Calculated properties

Ba1 Cl6 La1 Na1 (space group P3, no. 143) by DFT-HSE06 (remark: without LO-TO splitting) → highest zone-center phonon 225 cm⁻¹
ordered Cs0.4Na0.6H (space group C2/m, no. 12) by PET-MAD-S 1.6 (machine-learned potential) → volume 20.4 Å³ per atom
Au1 Mo1 Ti1 (space group P4/nmm, no. 129) by HISS+SOC → density of states within about 0.2 eV of the Fermi level 0.344 states/eV per atom
Lu1 N1 O1 Zn1 (space group Pmma, no. 51) by SevenNet-l3i5 (machine-learned potential) → volume 13.7 Å³ per atom